First-principles data

Calculations on tetragonal V₄WPt₅ (space group P4/mmm) with r²SCAN yield a volume of 14 Å³/atom. With r2SCAN+rVV10 shifted to the HSE06 gap, we obtain for tetragonal Cs₂ReO₂Cl₄ (space group I4/mmm) a calculated onset above band gap of 0.08 eV, an onset of direct absorption at 10 per μm of 2.54 eV, a direct absorption at 589 nm of 0.00 per μm and an efficiency of an ideal solar cell 0.5 μm thick by direct absorption of 4.6 %. With r²SCAN, we obtain for tetragonal Ca₂Ni₄PtGe₃ (space group P4̄m2) a shear modulus of 32.8 GPa, a Young's modulus of 90.0 GPa, a Poisson ratio of 0.37, a density of 7.46 g/cm³, a hydrostatic bulk modulus of 115 GPa and a universal anisotropy index of 0.58. With r²SCAN, we obtain for Dy2OsB6 (space group Pbam) a formation energy of -0.7 eV/atom. Calculations on hexagonal YCuP (space group P6̄m2) with r²SCAN yield a field gradient Vzz (Y) of 2.68 ×10²¹ V/m², a field gradient's asymmetry (Y) of 0.00, a field gradient Vzz (Cu) of 1.82 ×10²¹ V/m², a field gradient's asymmetry (Cu) of 0.00, a quadrupole coupling size (Cu) of 9.71 MHz and a highest NQR line (Cu) of 4.85 MHz. With r²SCAN, we obtain for orthorhombic Zr₆Co₂In (space group Immm) a nearest neighbours (Co–Co) of 2.52 Å, a nearest neighbours (Zr–Co) of 2.54 Å and a nearest neighbours (Zr–In) of 2.93 Å. Calculations on rhombohedral Cs₂CaZn₃F₁₂ (space group R3̄m) with r²SCAN yield a resistivity times mean free path along worst axis of 397 ×10⁻¹⁶ Ω m² and a spin polarisation of current of -100 %. With r²SCAN, we obtain for orthorhombic NpCoGe₂ (space group Cmcm) a calculated band gap with spin-orbit coupling of 0.00 eV. Calculations on orthorhombic Tl₃Ca₂Cl₇ (space group Cmmm) with r2SCAN+rVV10 yield an energy above hull of 81 meV/atom, a cohesive energy of 3.67 eV/atom, a density of 4.47 g/cm³ and a formation energy with spin-orbit coupling of -1.898 eV/atom. With r²SCAN, we obtain for tetragonal La₅Au₄In (space group P4/mmm) a reflectance (450 nm) of 51 %, a reflectance (550 nm) of 63 %, a reflectance (633 nm) of 60 % and a reflectance (650 nm) of 59 %. Calculations on orthorhombic Er₃Cu₄Si₄ (space group Immm) with r²SCAN yield a permittivity at 633 nm (ε1) of 6.6 and a permittivity at 633 nm (ε2) of 20. Calculations on tetragonal K₂ZnSnSe₄ (space group I4̄2m) with r2SCAN+rVV10 yield a mean Bader charge (K) of 0.81 e, a mean Bader charge (Zn) of 0.81 e, a mean Bader charge (Sn) of 1.27 e and a mean Bader charge (Se) of -0.92 e. Calculations on tetragonal TiTaFeRu (space group P4mm) with r²SCAN yield a volume of 14 Å³/atom. Calculations on monoclinic YW₂MoO₈ (space group P2/c) with r2SCAN+U yield a sizes of spin moments (with spin-orbit coupling, W) of 0.40 μB and a sizes of spin moments (with spin-orbit coupling, Mo) of 1.70 μB. With r²SCAN, we obtain for cubic Hf₂MnCo (space group Fm3̄m) a log moment slope with log volume of 2.71 and a hydrostatic bulk modulus of 163 GPa. With r2SCAN+U, we obtain for MnTiO4 (space group Cccm) a formation energy of -2.5 eV/atom. With r²SCAN, we obtain for tetragonal Sc₃Cu₂Ag (space group P4/mmm) an interband ε2 (0.5 eV) of 81, an interband ε2 (0.75 eV) of 31, an interband ε2 (1 eV) of 12, an interband ε2 (1.25 eV) of 8.1, an interband ε2 (1.5 eV) of 7.6 and an interband ε2 (2 eV) of 6.8. With r2SCAN+U+rVV10, we obtain for MgNiI4 (space group P2/m) a volume of 32 Å³/atom. Calculations on Ba3Cr(BO3)3 (space group R-3) with r2SCAN+U yield an energy above hull of 0.0 meV/atom and a density of 5.05 g/cm³. With r²SCAN, we obtain for Ti4GaSn (space group P-6m2) a nearest neighbours (Ti–Ga) of 2.67 Å, a nearest neighbours (Ti–Sn) of 2.67 Å and a nearest neighbours (Ti–Ti) of 2.77 Å. Calculations on monoclinic MgGeS₃ (space group P2₁/c) with r2SCAN+rVV10 yield an electron mass within layers of 0.38 m_e, an electron density of states mass of 0.48 m_e, an effective density of conduction states at 300 K of 8.3e+18 per cm³, a distance to the next conduction band of 0.07 eV, a hole mass of 1.4 m_e and a hole mass within layers of 0.98 m_e. Calculations on orthorhombic VFeSi (space group Amm2) with r²SCAN yield an elastic constant (C44) of 108 GPa, an elastic constant (C55) of 144 GPa and an elastic constant (C66) of 145 GPa. With r2SCAN+rVV10, we obtain for CsUZrTe5 (space group Pmma) a largest spin moment within a sphere of 2.32 μB. With r²SCAN, we obtain for Ag2Au3Al2 (space group C2/m) a colour CIELAB (L*) of 84, a colour CIELAB (a*) of -1, a colour CIELAB (b*) of -4 and a colour CIELAB (C*) of 4. Calculations on orthorhombic SrYMg₆ (space group Amm2) with r²SCAN yield an electrons per atom (filled shells, Y 4d) of 2.8 and a band centre from the Fermi level (filled shells, Y 4d) of -1.06 eV. With r2SCAN+U, we obtain for rhombohedral YbPu(BO₃)₂ (space group R3̄) a calculated band gap of 0.0 eV. Calculations on tetragonal Cs₂RbZrOF₅ (space group I4mm) with r2SCAN shifted to the HSE06 gap yield a refractive index at 589 nm (across c) of 1.53 and a refractive index at 589 nm (along c) of 1.61. With r2SCAN+rVV10, we obtain for C12H11NO3 (space group P-1) a mean Bader basin volume (C) of 9.2 Å³, a mean Bader basin volume (H) of 5.7 Å³, a mean Bader basin volume (O) of 16.9 Å³ and a mean Bader basin volume (N) of 10.9 Å³. Calculations on Zr4CuAl (space group I422) with r²SCAN yield a formation energy of -0.2 eV/atom. Calculations on monoclinic BaRu₃O₉ (space group P2₁/m) with r²SCAN yield a mean Bader charge (Ba) of 1.65 e, a mean Bader charge (Ru) of 2.20 e and a mean Bader charge (O) of -0.92 e. With r2SCAN+U, we obtain for Ra2Cr2Ti4O13 (space group C2/m) a formation energy of -3.1 eV/atom. Calculations on orthorhombic Hf₅Ru₆Sb (space group Immm) with r²SCAN yield an electrons per atom (filled shells, Hf 5d) of 2.8, a band centre from the Fermi level (filled shells, Hf 5d) of -3.54 eV, an electrons per atom (filled shells, Ru 4d) of 7.4, a band centre from the Fermi level (filled shells, Ru 4d) of -3.26 eV, an electrons per atom (filled shells, Sb 5s) of 1.4 and a band centre from the Fermi level (filled shells, Sb 5s) of -11.70 eV.